Computed values

r2SCAN gives antiperovskite Fe$_{3}$RhN (Pm-3m, cubic) a minimum swap energy ΔE$_{swap}$ over pairs of unlike atoms of 0.99 eV.

r²SCAN+rVV10 predicts that monoclinic Sr$_{8}$Mn$_{15}$CdSb$_{16}$ (Cm, monoclinic) has a modulus of rigidity (G) of 27 GPa and an elastic modulus of 68 GPa.